With the study of doping limits (r²SCAN, against HSE06's band edges), we obtain for BiSrSbO₆ [P312, #149] a p-type doping limit above the valence-band top of 1.67 eV and a n-type doping limit below the conduction-band bottom of -0.85 eV. Calculations on ZnAlPS [Pmn21] with the study of doping limits (r²SCAN+rVV10, against HSE06's band edges) yield a p-type doping limit above the valence-band top of 0.72 eV and a n-type doping limit below the conduction-band bottom of 0.66 eV. Calculations on CdHgMg₂S₄ [Pc, #7] with the study of doping limits (r²SCAN+rVV10, against HSE06's band edges) yield a p-type doping limit above the valence-band top of 0.45 eV, a n-type doping limit below the conduction-band bottom of 0.09 eV and a lower doping limit of 0.09 eV. Calculations on MgCs₂Te₂ [Ibam, #72] with the study of doping limits (r²SCAN, against HSE06's band edges) yield a p-type doping limit above the valence-band top of -0.06 eV.